Computed values

With r2SCAN+rVV10, we obtain for AgHgSe (space group C2/m) an energy of formation of -0.13 eV/atom.

Calculations on a (010)-oriented surface of BaSi (space group Cmcm) with RPBE yield an adsorption energy of N by RPBE of -0.33 eV.